Calculated properties

At the r²SCAN level, Ca2Cu2Al3 (C2/m, no. 12) shows a real dielectric function ε1(633 nm) of -6.4 and an imaginary part of the dielectric function at 633 nm of 19.
At the r²SCAN level, MgFePt2 (P4/mmm, no. 123) shows a mean Bader charge on magnesium atoms of 1.61 e, a mean Bader charge on iron atoms of 0.89 e and a mean Bader charge on platinum atoms of -1.25 e.
According to r2SCAN+U, quadruple perovskite PrCu3Mn4O12 (Im-3, no. 204) has a closest Mn–O contact distance of 1.93 Å, a closest Cu–O contact distance of 1.96 Å and a closest Pr–O contact distance of 2.57 Å.
At the r²SCAN level, ScZrZn4 (Immm) shows an interband imaginary permittivity ε″ at 0.5 eV of 47, an interband imaginary permittivity ε″ at 0.75 eV of 35, an interband imaginary permittivity ε″ at 1 eV of 32, an interband imaginary permittivity ε″ at 1.25 eV of 20, an interband imaginary permittivity ε″ at 1.5 eV of 21 and an interband imaginary permittivity ε″ at 2 eV of 12.